First-principles data

r²SCAN predicts that an ordered alloy with Sn substituting for 1 of 8 Al atoms in AlN (space group P6_3mc) (wurtzite, neutral Al7SnN8 cell (Cm), pulled along [0001] with lateral and shear stresses relaxed to zero) (remark: the cell distorts with no load, and only one orientation of that was followed) has an Al-N bond length (most elongated bond of this type) under a tensile strain of 11.2% of 2.320 Å, an Al-N bond length (most elongated bond of this type) under a tensile strain of 11.9% of 2.376 Å and an Al-N bond length (most elongated bond of this type) under a tensile strain of 12.5% of 2.479 Å.